First-principles data

Within ωB97M-V//r2SCAN+rVV10, the etch step (*CH2)2(*O)SiF + H(g) → (*CH2)(*O)SiHF + *CH2• (H• breaking the Si-C back bond, from the Si side; CH2 in place of two of the site's O neighbours) on α-cristobalite SiO2(101) with 4.9 single silanols per nm² (1.63 nm² cell) (remark: not checked against measurements) is found to have an adsorption energy of the unreacted molecule (negative = exothermic) of 0.04 eV and a ΔE_rxn (separated reactants → product) of 0.22 eV.

Within DD-RSH-CAM, Ir on the In site (Ir(In)) in rhombohedral ZnInGaO4 (R3m, No. 160) (remark: a further charge may be stable) is found to have a q_min (lowest stable charge state) of 0.00 e.

Within PBEsol, the band of the Si-H stretch of SiH bonded to two Cl and Si (one mode per cell) at the reacting site after the step SiH2Cl2(g) → SiHCl2* + H* (at two bonded surface atoms (bare Si and bare Si)) on Si(110) slab with H atoms on the remaining surface sites (1.3 nm² cell) (remark: the product may have lower forms) is found to have an average interatomic distance in the bonds that stretch of 1.492 Å.

Ga on the Ba site (Ga(Ba)) in rhombohedral BaTiO3 was studied in r2SCAN with HSE06 band edges (remark: such peaks were too low in GaN; this method missed its lab check on levels), where its photoluminescence peak energy for radiative recombination of a valence-band hole with the defect in charge state -1 equals 0.96 eV.

Within HSE06 ΔSCF on r2SCAN+rVV10 geometries, a Cl atom (bonded to Si; accepting 2 H bonds from O) of intact adsorbed SiH3Cl on amorphous Al2O3 with 7.2 OH groups/nm² (coverage 0.90 per nm²) (remark: not checked against measurements; one small patch, and a learned potential made the glass; the surface is metastable, as it has a lower form; a bond of the surface opens) is found to have a Cl 2p3/2 core-level shift with respect to Si-bound Cl in gaseous SiH3Cl of -2.86 eV.

Within r2SCAN, an O atom (bonded to 2 In and 1 Ga; 4.00 Å from the defect) at interstitial H (charge -1; as H on metal; nearest metals Zn at 1.8 Å, In at 1.9 Å, Zn at 3.0 Å, Zn at 3.1 Å and In at 3.2 Å) in a-InGaZnO (In:Ga:Zn = 4:2:3) (remark: not checked against measurements; a learned potential made the glass; usually not the lowest form at this charge; without the cell's charged background, about 0.2 eV higher per unit of positive charge; with the core hole its sign may differ) is found to have an initial-state O 1s binding energy relative to the average for oxygen in the defect-free film of 0.09 eV and an initial-state ΔBE(O 1s) vs. the same atom without the defect of -0.03 eV.

Within harmonic transition-state theory on optB88-vdW//rev-vdW-DF2, AlH2(N(CH3)2)* → AlH(N(CH3)2)* + H* on Al/Sc-terminated Al3Sc(111) (remark: the same calculation in rev-vdW-DF2 missed its lab check on barriers) is found to have a base-10 logarithm of the forward reaction rate constant in s⁻¹ at 200 °C of 10.2, a base-10 logarithm of the forward reaction rate constant in s⁻¹ at 300 °C of 10.8, a base-10 logarithm of the forward reaction rate constant in s⁻¹ at 400 °C of 11.3, a log10 of the reverse reaction rate per site in s⁻¹ at unit coverages and 300 °C of 9.1 and a log10 of the reactive sticking coefficient at 300 °C of 0.0.

Within r2SCAN, B on the O site (B(O)) in tetragonal HfO2 is found to have a nearest-neighbour B–O distance, charge state +5 of 1.46 Å, a distance of the B atom from the lattice site, charge +5 of 2.21 Å, a nearest-neighbour B–Hf distance, charge state -3 of 2.10 Å and a distance of the B atom from the lattice site, charge -3 of 0.26 Å.